Computed values

TM run on Ca2Au3InGa4 (P-4m2), cadmium replacing gallium (Cd_Ga) (site 1 of 3), doped with 5% cadmium finished: density of states within about 0.4 eV of the Fermi energy = 0.427 states/eV per atom
rev-vdW-DF2 run on NbMo3S2Se6 (P-6m2) finished: density of states within about 0.4 eV of the Fermi energy = 0.208 states/eV per atom
r²SCAN-L run on Ba2Au7Bi (P-4m2) finished: density of states within about 0.4 eV of the Fermi energy = 0.327 states/eV per atom
vdW-DF2 run on Ca3Pt4Zn7 (P-1) finished: density of states within about 0.4 eV of the Fermi energy = 0.380 states/eV per atom